Computed values

When Ta3Be2 [P4/mbm] is calculated with PBEsol, the softest optical mode frequency at q = 0 (negative if unstable) is 107.4 cm⁻¹.
When fluorite-type chromium dioxide is calculated with LDA, the softest optical mode frequency at q = 0 (negative if unstable) is 406.3 cm⁻¹.
We ran rVV10 on Ti2Sn3S7Se3 [P3m1] (uniaxially strained by +1.5% along [11-20]) and found that its softest optical mode frequency at q = 0 (negative if unstable) is 15.05 cm⁻¹.
When BaAl2Se2Te2 [Cccm] (uniaxially strained by +2% along [100]) is calculated with r2SCAN, the softest optical mode frequency at q = 0 (negative if unstable) is 29.91 cm⁻¹, the average ε∞ is 5.286 and the orientationally averaged refractive index in the long-wavelength limit is 2.299.
We ran r2SCAN on NaInSnF6 [P312] (biaxial ε∥ = +0.5%, (0001) plane) and found that its softest optical mode frequency at q = 0 (negative if unstable) is 47.70 cm⁻¹.
When TiTa2Mo [P4/mmm] is calculated with PET-MAD-S 1.6 (machine-learned potential), the softest optical mode frequency at q = 0 (negative if unstable) is 102.6 cm⁻¹.
When L12 ZrRh3 [Pm-3m] (+2.4% biaxial strain in the (111) plane) is calculated with HSE03, the softest optical mode frequency at q = 0 (negative if unstable) is 142.9 cm⁻¹.
We ran rVV10 on SrBi2O4 [C2/m] (uniaxially strained by -1% along [001]) and found that its softest optical mode frequency at q = 0 (negative if unstable) is 37.40 cm⁻¹.
When AlPdAu6 [I4/mmm] (with the lattice vectors of MgPdAu6) is calculated with PET-OMat-S (machine-learned potential), the softest optical mode frequency at q = 0 (negative if unstable) is 38.65 cm⁻¹.
When K4ZnSb2 [R-3m] (biaxial ε∥ = -2%, (10-10) plane) is calculated with r2SCAN, the softest optical mode frequency at q = 0 (negative if unstable) is 22.03 cm⁻¹, the average ε∞ is 4.700 and the orientationally averaged refractive index in the long-wavelength limit is 2.168.
We ran r2SCAN on Zr2CuSn [P4/mmm] and found that its softest optical mode frequency at q = 0 (negative if unstable) is 81.91 cm⁻¹.
When LaAlSeS [Pm] (+1.6% biaxial strain in the (001) plane, other dimensions held) is calculated with PBEsol, the softest optical mode frequency at q = 0 (negative if unstable) is 112.3 cm⁻¹.
We ran SG4 on ilmenite-type zinc metatitanate [R-3] (biaxial ε∥ = -1.2%, (0001) plane) and found that its softest optical mode frequency at q = 0 (negative if unstable) is 140.5 cm⁻¹, its average ε∞ is 5.856, its orientationally averaged refractive index in the long-wavelength limit is 2.420 and its birefringence (ne − no) is -0.215.
We ran r2SCAN on Rb3NbSe4 [I-43m] and found that its softest optical mode frequency at q = 0 (negative if unstable) is 37.66 cm⁻¹.
When CaAsN [P2_1/m] is calculated with PBEsol, the softest optical mode frequency at q = 0 (negative if unstable) is 83.04 cm⁻¹.
We ran PET-OMat-S (machine-learned potential) on TaCo2B4 [Immm] and found that its softest optical mode frequency at q = 0 (negative if unstable) is 160.0 cm⁻¹.
When Pb3MgSe2Te2 [R3m] (biaxial ε∥ = +2%, (10-10) plane) is calculated with r2SCAN, the softest optical mode frequency at q = 0 (negative if unstable) is 29.93 cm⁻¹.
We ran PET-MAD-S 1.6 (machine-learned potential) on Cd3HgZn2Te6 [Cm] (biaxial ε∥ = +2%, (100) plane) and found that its softest optical mode frequency at q = 0 (negative if unstable) is 28.32 cm⁻¹.
When CsRbLi2S2 [P4mm] is calculated with PBEsol+D4, the softest optical mode frequency at q = 0 (negative if unstable) is 68.74 cm⁻¹.
When IrTaO4 [I4_1md] is calculated with HSE06, the softest optical mode frequency at q = 0 (negative if unstable) is 117.7 cm⁻¹.
We ran HSE06 on YGe2 [P6/mmm] (with the lattice vectors of YSi2) and found that its softest optical mode frequency at q = 0 (negative if unstable) is -81.60 cm⁻¹.
We ran PET-OMat-S (machine-learned potential) on CsRb3Tl2Ag2Te4 [Pm] (with the lattice vectors of CsRb3Tl2In2Te4) and found that its softest optical mode frequency at q = 0 (negative if unstable) is 12.58 cm⁻¹.
When In2Al4P5As [P3m1] is calculated with PBEsol, the softest optical mode frequency at q = 0 (negative if unstable) is 40.20 cm⁻¹, the average ε∞ is 9.299, the orientationally averaged refractive index in the long-wavelength limit is 3.050 and the birefringence (ne − no) is 0.029.
We ran LDA on omega-phase titanium (uniaxially strained by +1.5% along [0001]) and found that its softest optical mode frequency at q = 0 (negative if unstable) is 121.6 cm⁻¹.